Computed values

Ta2V2Si4As3P in I4mm by r2SCAN+SOC (remark: doubtful: it includes the strain energy of another functional's geometry) → energy of mixing from TaVSi2As2 and TaVSi2P2 in the P4mm structure 16.34 meV/atom